DFT results

an interstitial N2 molecule in amorphous InGaZnO4 of low density (4.75 g/cm³), charge 0, as an N2 molecule, with N bonded to Zn at 2.35 Å, and N bonded to no metal by DFT-r2SCAN (remark: a learned potential made the glass) => N-N bond length 1.092 Å, highest harmonic wavenumber of the defect's atoms, with the host held 2422 cm-1, mean Bader charge of that N 0.01 e
(N₂)_i in a-InGaO (In:Ga = 1:2), molecular N₂, no metal in the first coordination shell of either N, defect in the 0 state by DFT-r2SCAN (remark: a learned potential made the glass) => N-N bond length 1.102 Å, highest harmonic wavenumber of the defect's atoms, with the host held 2294 cm-1, mean Bader charge of that N -0.09 e